DFT results

When Y2Sc in P-62m, No. 189 is calculated with r²SCAN, the nearest neighbours (Y–Sc) is 3.34 Å.
We ran r2SCAN+U on tetragonal La327 and found that its nearest neighbours (Ni–O) is 1.93 Å and its nearest neighbours (La–O) is 2.37 Å.
When ZnMn4S8 in F-43m is calculated with r²SCAN, the nearest neighbours (Zn–S) is 2.31 Å and the nearest neighbours (Mn–S) is 2.36 Å.
When Sc3Co2ZnIn3 in P-6, No. 174 is calculated with r²SCAN, the nearest neighbours (Co–In) is 2.64 Å, the nearest neighbours (Sc–Co) is 2.70 Å and the nearest neighbours (Zn–In) is 2.72 Å.
When fcc ruthenium is calculated with r²SCAN, the nearest neighbours (Ru–Ru) is 2.68 Å.
When LaPt4Al in Cmmm, No. 65 is calculated with r²SCAN, the nearest neighbours (Pt–Al) is 2.62 Å and the nearest neighbours (La–Pt) is 3.00 Å.
We ran r2SCAN+rVV10 on RbGdCuTe3 in Cmcm and found that its nearest neighbours (Cu–Te) is 2.60 Å, its nearest neighbours (Gd–Te) is 3.03 Å and its nearest neighbours (Rb–Te) is 3.61 Å.
When Pd8SbTe2 in C2/m, No. 12 is calculated with r²SCAN, the nearest neighbours (Pd–Sb) is 2.65 Å and the nearest neighbours (Pd–Te) is 2.65 Å.
When Sc4Co3Ag in P4/mmm, No. 123 is calculated with r²SCAN, the nearest neighbours (Sc–Co) is 2.68 Å and the nearest neighbours (Sc–Ag) is 3.00 Å.
We ran r2SCAN+rVV10 on IrIn6Bi2 in Amm2 and found that its nearest neighbours (Ir–In) is 2.76 Å and its nearest neighbours (In–Bi) is 3.02 Å.
When C8H2N10O9 in Fdd2, No. 43 is calculated with r2SCAN+rVV10, the nearest neighbours (C–H) is 1.08 Å, the nearest neighbours (O–N) is 1.19 Å, the nearest neighbours (C–N) is 1.30 Å, the nearest neighbours (N–N) is 1.34 Å and the nearest neighbours (C–O) is 1.35 Å.
We ran r²SCAN on LaTaO4 in I41/a and found that its nearest neighbours (Ta–O) is 1.87 Å and its nearest neighbours (La–O) is 2.51 Å.
When Rb3Pb2Br2Cl5 in I4/mmm, No. 139 is calculated with r2SCAN+rVV10, the nearest neighbours (Pb–Cl) is 2.80 Å, the nearest neighbours (Pb–Br) is 2.94 Å, the nearest neighbours (Rb–Br) is 3.34 Å and the nearest neighbours (Rb–Cl) is 3.61 Å.
When SrPd2Ag4 in I4/mmm, No. 139 is calculated with r²SCAN, the nearest neighbours (Pd–Pd) is 2.73 Å, the nearest neighbours (Ag–Ag) is 2.76 Å and the nearest neighbours (Sr–Ag) is 3.01 Å.
We ran r²SCAN on Sr2Ag3Ga4Al in P-4m2 and found that its nearest neighbours (Ag–Ga) is 2.61 Å, its nearest neighbours (Ga–Al) is 2.65 Å and its nearest neighbours (Sr–Ag) is 3.37 Å.
When RbK(BH4)2 in R-3m, No. 166 is calculated with r²SCAN, the nearest neighbours (B–H) is 1.22 Å, the nearest neighbours (K–H) is 2.74 Å and the nearest neighbours (Rb–H) is 2.92 Å.
When Rh4InSb3 in Pm is calculated with r²SCAN, the nearest neighbours (Rh–Sb) is 2.59 Å and the nearest neighbours (Rh–In) is 2.67 Å.
We ran r2SCAN+rVV10 on KInSnCl6 in P312, No. 149 and found that its nearest neighbours (In–Cl) is 2.53 Å, its nearest neighbours (Sn–Cl) is 2.84 Å and its nearest neighbours (K–Cl) is 3.10 Å.
We ran r2SCAN+U on RaCr(PO4)2 in C2/m and found that its nearest neighbours (P–O) is 1.52 Å, its nearest neighbours (Cr–O) is 1.84 Å and its nearest neighbours (Ra–O) is 2.85 Å.
When CoRh6Zn in C2/m, No. 12 is calculated with r²SCAN, the nearest neighbours (Rh–Rh) is 2.62 Å, the nearest neighbours (Co–Rh) is 2.65 Å and the nearest neighbours (Rh–Zn) is 2.66 Å.
We ran r2SCAN+rVV10 on C30H28N2S16 in P-1 and found that its nearest neighbours (C–H) is 1.08 Å, its nearest neighbours (C–N) is 1.33 Å, its nearest neighbours (C–C) is 1.35 Å and its nearest neighbours (C–S) is 1.73 Å.
When C14H14Cl2CoN4 in P21, No. 4 is calculated with r2SCAN+rVV10, the nearest neighbours (C–H) is 1.08 Å, the nearest neighbours (C–N) is 1.34 Å, the nearest neighbours (C–C) is 1.38 Å, the nearest neighbours (Co–N) is 1.98 Å and the nearest neighbours (Co–Cl) is 2.23 Å.
When Na4WO5 in P-1, No. 2 is calculated with r²SCAN, the nearest neighbours (W–O) is 1.85 Å and the nearest neighbours (Na–O) is 2.25 Å.
When KYMo2O8 in P-3m1, No. 164 is calculated with r²SCAN, the nearest neighbours (Mo–O) is 1.72 Å, the nearest neighbours (Y–O) is 2.24 Å and the nearest neighbours (K–O) is 2.87 Å.